With HSE, we obtain for CdMgS2Se2Zn2 (space group Cm) (remark: doubtful: it includes the strain energy of another functional's geometry) an enthalpy of mixing ΔH_mix from the R3m end members MgCdZn2S4 and MgCdZn2Se4 of 5.798 meV atom⁻¹.